Within r²SCAN, Ti₄ON(310) in I4₁md is found to have a surface energy γ of 2.3 J/m2. Within r2SCAN+rVV10, hafnium triselenide (HfSe₃) in P2₁/m is found to have a ΔH_f of -1.2 eV per atom. Cd₂SeS in P3m1 was studied in r2SCAN+rVV10, where its lattice contribution to the thermal conductivity along a at 300 K (Boltzmann transport, r2SCAN functional) equals 6.53 W m-1 K-1, its lattice thermal conductivity along the b axis at 300 K (BTE, r2SCAN) equals 6.53 W m-1 K-1, its c-axis lattice thermal conductivity at 300 K from the Boltzmann transport equation with r2SCAN equals 6.13 W m-1 K-1, its mean free path above which phonons carry half of the heat at 300 K (Boltzmann transport, r²SCAN) equals 99.2 nm, its isotope-pure κ_ph at T = 300 K, averaged over directions (BTE, r2SCAN) equals 6.54 W m-1 K-1 and its proportion of heat-carrying phonon scattering due to four-phonon interactions in an r2SCAN BTE calculation at 300 K equals 40.4 %. Within r2SCAN+rVV10, with independent particles, PmSe in Fm3̄m is found to have a thin-film extinction coefficient (k) at λ = 365 nm of 0.35 and a Re(ñ) of the film at 365 nm of 1.83. Co₂VAl in Fm3̄m was studied in r2SCAN+DMFT at 600 K with a fixed double counting, where its relative change in resistivity for a tenfold reduction in the assumed scattering rate equals 42 % and its electronic contribution to the thermal conductivity of the paramagnetic phase at 600 K (DMFT) equals 10.8 W m-1 K-1. NbNi₄Ag in F4̄3m was studied in r²SCAN, where its density equals 9.67 g/cm3, its ΔE vs. competing phases equals 71 meV atom⁻¹ and its D(E_F) equals 0.54 per eV per atom. Within r²SCAN, Zr₃IrN in Cmcm is found to have a rigidity modulus of 83 GPa and an E-modulus of 215 GPa. Within r2SCAN+rVV10, Ag₄HfTe₄ in I4̄2m is found to have a cell volume per atom of 30 Å³ per atom. Cu₂ZnSnSe₂S₂ in Fmm2 was studied in r²SCAN, where its ΔH_f equals -0.5 eV per atom. Within Boltzmann equation in r2SCAN, Ga₄V₂O₉ in C2/m (temperature: 300) is found to have a mean fractional phonon linewidth at T = 300 K from r²SCAN Boltzmann transport calculations of 1.26 % and a wave-like tunneling fraction of the lattice thermal conductivity at 300 K from the Boltzmann transport equation with r2SCAN of 4.77 %. HfSiO4 in I41/amd was studied in HSE, where its smallest HSE06 direct gap between the first and second conduction bands near the band edge (up to 5 eV) equals 0.00 eV. Within r2SCAN+rVV10, YSi₃ in I4/mmm is found to have a rigidity modulus of 56 GPa and an E-modulus of 141 GPa. Within r2SCAN+rVV10, from the Fermi surface, Rh₂Se₃ in R3̄m is found to have a ⟨ω_p⟩ of 2.71 eV. Hg₃ZnS₄(310) in P4̄3m was studied in r2SCAN+rVV10 (remark: perhaps lowered by a distortion), where its surface energy γ equals 0.4 J/m2. Within r2SCAN+rVV10, Mo₂Se₃S in P3m1 is found to have a rigidity modulus of 36 GPa and an E-modulus of 88 GPa. Within r²SCAN, C38-type manganese aluminum germanide(001) is found to have a surface energy γ of 1.3 J/m2.